Simulation summary

1. Cs12BiSb3 (Pm-3m): PET-OMAD-S+D3(BJ) (machine-learned potential) (remark: doubtful: the cell and its end members may not have kept one structure) energy of mixing from Cs3Sb and Cs3Bi in the Fm-3m structure 0.602 meV/atom